{"compound": "Ce2 N6 V1 W1", "space_group": "P2_1/c, No. 14", "method": "r2SCAN", "resistivity times mean free path along worst axis [×10⁻¹⁶ Ω m²]": 22.2}
{"compound": "Co4 Fe1 Zn1", "space_group": "Cmmm, No. 65", "method": "r2SCAN", "resistivity times mean free path along worst axis [×10⁻¹⁶ Ω m²]": 10.3, "spin polarisation of current [%]": 82}
{"compound": "Au1 Y2 Zn7", "space_group": "P-4m2, No. 115", "method": "r2SCAN", "resistivity times mean free path along worst axis [×10⁻¹⁶ Ω m²]": 14.1}
{"compound": "Au6 Sc1 Si2", "space_group": "P4/mmm, No. 123", "method": "r2SCAN", "resistivity times mean free path along worst axis [×10⁻¹⁶ Ω m²]": 15.0}
{"compound": "Y8C4O3", "space_group": "C2/m", "method": "r2SCAN", "resistivity times mean free path along worst axis [×10⁻¹⁶ Ω m²]": 98.3}
{"compound": "Ba2 Ca3 Pt4", "space_group": "P2_1/c, No. 14", "method": "r2SCAN", "resistivity times mean free path along worst axis [×10⁻¹⁶ Ω m²]": 53.6}
{"compound": "ordered Ta1.5Nb0.5InC", "space_group": "P3m1, No. 156", "method": "r2SCAN", "resistivity times mean free path along worst axis [×10⁻¹⁶ Ω m²]": 26.3}
{"compound": "NaBa2O", "space_group": "Cmme", "method": "r2SCAN+rVV10", "resistivity times mean free path along worst axis [×10⁻¹⁶ Ω m²]": 49.3}
{"compound": "Ag2 Ga2 Mg1", "space_group": "I4/mmm, No. 139", "method": "r2SCAN", "resistivity times mean free path along worst axis [×10⁻¹⁶ Ω m²]": 15.1}
{"compound": "Ni1 P1 Sn1", "space_group": "P2_1/c, No. 14", "method": "r2SCAN", "resistivity times mean free path along worst axis [×10⁻¹⁶ Ω m²]": 78.5}
{"compound": "tungsten diboride", "space_group": "R-3m, No. 166", "method": "r2SCAN", "resistivity times mean free path along worst axis [×10⁻¹⁶ Ω m²]": 9.55}
{"compound": "La3 N1 Si1", "space_group": "P4/mbm, No. 127", "method": "r2SCAN+rVV10", "resistivity times mean free path along worst axis [×10⁻¹⁶ Ω m²]": 24.2, "spin polarisation of current [%]": 0.0}
{"compound": "B3 Sc1 W1", "space_group": "Cmcm, No. 63", "method": "r2SCAN", "resistivity times mean free path along worst axis [×10⁻¹⁶ Ω m²]": 30.7}
{"compound": "Ta1 V8 W3", "space_group": "P3m1, No. 156", "method": "r2SCAN", "resistivity times mean free path along worst axis [×10⁻¹⁶ Ω m²]": 20.0}
{"compound": "FeNi2Pt", "space_group": "I-4m2", "method": "r2SCAN", "resistivity times mean free path along worst axis [×10⁻¹⁶ Ω m²]": 9.79, "spin polarisation of current [%]": 69}
{"compound": "Ba1 Ca2 La1", "space_group": "R3m, No. 160", "method": "r2SCAN", "resistivity times mean free path along worst axis [×10⁻¹⁶ Ω m²]": 300, "spin polarisation of current [%]": -35}